Computed values

Q: What does DFT (r2SCAN) give for neutral interstitial O in CuO (P4$_{2}$/mmc) (Cu-rich environment, 32 atoms per supercell) (remark: doubtful: it includes the strain energy of another functional's geometry)?
A: The energy of formation is 3.32 eV.